Calculated properties

According to DFT (r2SCAN), P substituting for B (site 3 of 3) in hP12-WB2 (space group P63/mmc) (1 in 32) has a lattice parameter a of 3.031 angstrom, a length of lattice vector c of 14.05 angstrom, an average bond length at the dopant site (3 nearest neighbors) of 1.863 angstrom and a ΔV/V (per-atom volumes) of 1.818 %.
According to DFT (PBEsol), BaSnZr2O6 (space group Pmm2) has a lattice parameter a of 4.158 angstrom, a lattice constant b of 8.320 angstrom, a length of lattice vector c of 4.212 angstrom, a crystallographic density Dx of 6.090 g/cm3, an average nearest-neighbour interatomic distance of 2.156 angstrom and a mean Zr–neighbor distance (6 nearest neighbors) of 2.104 angstrom.
At the PBE+D3(BJ) level, a substitutional As impurity at the S site in TaWS2Se2 (space group P-6m2) (As doping level: 12.5%) shows a lattice parameter a of 3.295 angstrom, a length of lattice vector c of 12.34 angstrom, an average bond length at the dopant site (3 nearest neighbors) of 2.597 angstrom and a ΔV/V (per-atom volumes) of 0.321 %.
According to DFT (PBE), Ta3NbO10 (space group Amm2) has a lattice parameter a of 7.211 angstrom, a lattice constant b of 7.196 angstrom and a length of lattice vector c of 9.532 angstrom.